Simulation summary

Compound & Symmetry & Case & Functional & Remark & Result \\
\hline
YIn2Sc3O6 & C2/m & - & DFT (r2SCAN) & - & heat of formation -2.3 eV per atom \\
Ag1 Bi3 S6 & P-1 & uniaxially strained by -0.8% along [010] & DFT (PBEsol) & - & atomic volume 24 Å³/atom \\
Cu3PSe4 & P-43m & -1% biaxial strain in the (001) plane & SevenNet-l3i5 (machine-learned potential) & - & min. optical phonon freq. at Γ (imag. as negative) 36.65 cm-1 \\
Br3 F1 Na4 & Pm-3m & - & PBEsol+D3(BJ) & - & heat of formation -1.9 eV per atom \\
Al3 N8 Sc4 Y1 & R3m & - & PET-MAD-S 1.6 (machine-learned potential) & - & atomic volume 11 Å³/atom \\
GaPSe4 & P-42c & at 1 GPa & HSE06+D3 & - & unit-cell parameter a 6.043 angstrom; c lattice constant 8.827 angstrom; theoretical density 4.292 g cm⁻³; average distance from each atom to its closest neighbor 2.247 angstrom; shortest Se–neighbor distance in the first coordination shell 2.217 angstrom; maximum first-shell bond length around selenium 2.400 angstrom \\
Sb1 Se2 Te3 & Pm & - & DFT-LDA & - & theoretical band gap 0.0 eV \\
K2 Li2 Se1 Te1 & P4mm & - & HSEsol+SOC & - & atomic volume 26 Å³/atom \\
Be2 Cd2 S3 Se1 & Amm2 & - & DFT (r2SCAN) & without LO-TO splitting & highest optical phonon frequency at Γ 526 cm-1 \\
In1 Pd3 & P6$_3$/mmc & - & PET-MAD-S 1.6 (machine-learned potential) & - & elastic stiffness constant C$_{44}$ 36.44 GPa; ν (Hill average) 0.358; speed of sound (longitudinal, polycrystalline) 4.135 km/s; transverse sound velocity v$_t$ of the polycrystalline aggregate 1.946 km/s; θ$_D$ from the mean sound velocity 258.7 K \\
In1 Rh2 Si1 & P4/mmm & - & DFT (r2SCAN) & - & theoretical density 9.909 g cm⁻³; average distance from each atom to its closest neighbor 2.589 angstrom; unit-cell parameter a 2.895 angstrom; c lattice constant 6.973 angstrom; average nearest-neighbor distance at the 14-coordinate In site 2.991 angstrom \\
C3 Si2 Ti1 & P6$_3$mc & - & PET-MAD-S 1.6 (machine-learned potential) & - & K$_0$ 194 GPa \\
K1 Nb1 O2 & R3m & - & DFT (PBEsol) & - & θ$_D$ from the mean sound velocity 580.5 K \\
Ag1 Sc4 Zn1 & P4/mmm & - & DFT (r2SCAN) & - & atomic volume 21 Å³/atom \\
Li2 Zn3 & P-3m1 & - & r²SCAN+SOC & - & atomic volume 16 Å³/atom \\
Au1 Cs4 P2 Rb1 & R-3m & - & HSE03 & - & effective mass of electrons 0.25 mₑ \\
TaV2N3 & R32 & - & PET-OMat-S (machine-learned potential) & - & heat of formation -1.2 eV per atom \\
HfNb3Ti2N6 & P3m1 & on the lattice of HfNb3V2N6 & DFT (r2SCAN) & - & density of states within about 0.4 eV of the Fermi energy 0.326 states/eV per atom \\
ordered Cd$_{0.25}$Zn$_{0.75}$Se & P-4m2 & (110) biaxial strain, ε = +1.5% & CHGNet 0.3.0 (machine-learned potential) & without LO-TO splitting & highest optical phonon frequency at Γ 182 cm-1 \\
SnZn3Te4 & P-43m & - & DFT (r2SCAN) & - & density of states within about 0.2 eV of the Fermi energy 0.147 states/eV per atom \\
Pt2 Sr1 Zn3 & P6/mmm & +2.25% shear deformation between [11-20] and [1-100] & rev-vdW-DF2 & - & density of states within about 0.2 eV of the Fermi energy 0.353 states/eV per atom \\
Cd2 Hg2 S1 Se2 Te1 & Pm & - & Stillinger-Weber (force field) & - & K$_0$ 52 GPa \\
Hf2 Ni1 Si2 & Immm & - & hybrid DFT (HSE06) & - & atomic volume 15 Å³/atom \\
La2 Lu1 N1 Sn1 & P4/mmm & - & DFT (PBEsol) & - & density of states within about 0.2 eV of the Fermi energy 0.790 states/eV per atom; VRH shear modulus G 44.17 GPa; isotropic Young's modulus in the Voigt–Reuss–Hill (VRH) scheme 112.2 GPa; elastic stiffness constant C$_{11}$ 150.3 GPa; elastic stiffness constant C$_{12}$ 24.80 GPa; elastic stiffness constant C$_{13}$ 55.95 GPa \\